First-principles data

WMoS4, isolated sheet
functional: vdW-DF-cx
calculated band gap: 1.83 eV

ZrRuN2 in R-3m, +3% uniaxial strain along [11-20], other dimensions held
functional: GGA-PBEsol
strain energy Es: 16.54 meV per atom
uniaxial stress σ (positive in tension): 16.76 GPa

TiS2 in P-3m1, on the lattice of SnS2
functional: PBE+D3(BJ)
elastic stiffness coefficient c33: 5.90 GPa
elastic stiffness coefficient c44: 8.18 GPa
ν (Hill average): -0.017

LaAgSTe in P2_1/c, -1.6% biaxial strain in the (010) plane
functional: GGA-PBE
strain energy Es: 3.856 meV per atom
half-trace of the in-plane stress tensor (compression negative): -1.505 GPa

Sb2Se2Te in R3m, -1.5% biaxial strain in the (0001) plane
functional: PBE+D3(BJ)
remark: without LO-TO splitting
ω_max(Γ): 197 cm⁻¹

NbWSe2Te2 in P3m1, -3% biaxial strain in the (0001) plane
functional: PBE+D3(BJ)
calculated band gap: 0.00 eV

TaNb2C3 in R32, +3% uniaxial strain along [0001]
functional: GGA-PBEsol
density of states within about 0.2 eV of the Fermi energy: 0.812 states/eV per atom
strain energy Es: 21.10 meV per atom
uniaxial stress σ (positive in tension): 19.72 GPa

PbCd4Te5 in C2/m
functional: r²SCAN
mean atomic volume: 29.3 Å³/atom

Na2LiInF6 in Fm-3m
functional: r²SCAN
mean atomic volume: 13.0 Å³/atom

PbSi3C4 in R3m, on the lattice of GeSi3C4
functional: GGA-PBEsol
density of states within about 0.2 eV of the Fermi energy: 0.291 states/eV per atom

Na2CuBr3 in P-3m1
functional: AM05
remark: doubtful: it includes the strain energy of another functional's geometry
enthalpy of formation: -1.04 eV/atom

Sb2SeTe2, isolated sheet, +1.5% uniaxial strain along a shortest lattice vector, other dimensions held
functional: GGA-PBEsol
remark: doubtful
electron affinity: 4.27 eV

Ba3Ti2SnO9 in Pmm2
functional: rigid-ion Morse (force field)
remark: doubtful
mean atomic volume: 13.2 Å³/atom

Pd3Nb2Se8 in Pbam, -1.2% uniaxial strain along [100]
functional: GGA-PBEsol
average electron effective mass: 0.50 m0

Hf2NiCu in Amm2
functional: GGA-PBEsol
mean atomic volume: 16.1 Å³/atom

Pb2InNbO6 in Amm2
functional: GGA-PBEsol
enthalpy of formation: -1.82 eV/atom

Mg2CdZn3O6 in Cm
functional: MACE-MPA-0 (machine-learned potential)
remark: without LO-TO splitting
ω_max(Γ): 568 cm⁻¹

PdPtS2 in P-3m1
functional: TPSS
density of states within about 0.2 eV of the Fermi energy: 0.422 states/eV per atom
mean carrier speed at the Fermi energy: 3.919 10⁵ m/s

cubic perovskite CsHgF3, -1.2% biaxial strain in the (001) plane
functional: PET-OMat-S (machine-learned potential)
strain energy Es: 1.572 meV per atom
half-trace of the in-plane stress tensor (compression negative): -1.061 GPa

YAlTaNbO8 in P2, +2% uniaxial strain along [010], other dimensions held
functional: GGA-PBE
average electron effective mass: 2.89 m0

Co2IrNiAs2 in P-62m, +2% biaxial strain in the (0001) plane, other dimensions held
functional: MACE-MPA-0 (machine-learned potential)
strain energy Es: 14.57 meV per atom
half-trace of the in-plane stress tensor (compression negative): 8.253 GPa

magnesium germanium nitride in R3m, +1.6% biaxial strain in the (0001) plane
functional: MACE-MPA-0+D3(BJ) (machine-learned potential)
mean atomic volume: 12.5 Å³/atom

HfVTi2O8 in Cmm2, +0.5% biaxial strain in the (100) plane
functional: GGA-PBEsol
mean atomic volume: 10.9 Å³/atom

1T-hafnium(IV) selenide in P-3m1
functional: PBE+D3(BJ)
mean atomic volume: 24.2 Å³/atom